First-principles data

formula & symmetry & functional & remark & result \\
\hline
CaRh2In2 & P4/mbm & r2SCAN & metallic, and in good metals electrons carry most of the heat & bulk-to-shear modulus ratio 2.56; longitudinal sound velocity vL 4.59 km s⁻¹; speed of sound (transverse waves) 2.33 km s⁻¹; mean sound velocity vm 2.61 km s⁻¹; Debye characteristic temperature 291 K; amorphous limit of the lattice thermal conductivity 0.72 W/m-K \\
Tl2Ag2HgF6 & #12 & r2SCAN & - & NN Ag–F separation 2.22 Å; NN Hg–F separation 2.30 Å; NN Tl–F separation 2.55 Å \\
P2Te4O13 & #14 & r2SCAN+rVV10 & - & effective mass of electrons at an angle of 2° to the crystallographic a axis 3.0 mₑ; electron effective mass me* along the b direction 8.8 mₑ; electron effective mass along a direction 2° from the reciprocal axis c* 15 mₑ \\
MnCoAs2 & #26 & r2SCAN & - & C11 157 GPa; C12 40.0 GPa; C13 57.9 GPa; C22 147 GPa; C23 56.7 GPa; C33 189 GPa \\
Ca4SbI5 & #12 & r2SCAN+rVV10 & - & ΔEf -1.72 eV atom⁻¹ \\
YMnRuC2 & #119 & r2SCAN & - & orbital-resolved DOS at EF for Y 4d (eV⁻¹ per Y atom) 0.49; orbital-resolved DOS at EF for Mn 3d (eV⁻¹ per Mn atom) 0.58; orbital-resolved DOS at EF for Ru 4d (eV⁻¹ per Ru atom) 0.41; orbital-resolved DOS at EF for C 2p (eV⁻¹ per C atom) 0.20 \\
Ti3NbRu4 & Pmmm & r2SCAN & - & mean imaginary part of the interband dielectric function from 800 to 2500 nm 29 \\
Ta6Rh5Ir & Immm & r2SCAN & - & mean Bader basin volume V_Bader of Ta 13.6 Å3; mean Bader basin volume V_Bader of Rh 17.3 Å3; mean Bader basin volume V_Bader of Ir 19.6 Å3 \\
YCu10Zn2 & #69 & r2SCAN & - & ΔEf -0.11 eV atom⁻¹ \\
Sr3CdBr8 & #21 & r2SCAN+rVV10 shifted to the HSE06 gap & - & n∞ 1.73; high-frequency relative permittivity 2.99; 589 nm refractive index 1.76; double refraction at long wavelengths 0.015; birefringence value (Δn) at λ = 589 nm 0.017; Abbe coefficient 32 \\
Ta2W2Ru & #139 & r2SCAN & - & W–W nearest-neighbor distance 2.73 Å; NN Ta–Ru separation 2.75 Å \\
TiNbInC & #187 & r2SCAN & - & volume-normalised absorption cross-section of a small spherical particle in water over 400–700 nm 12 μm²/μm³; volume-normalised absorption cross-section of a small spherical particle in water over 700–1350 nm 5.0 μm²/μm³ \\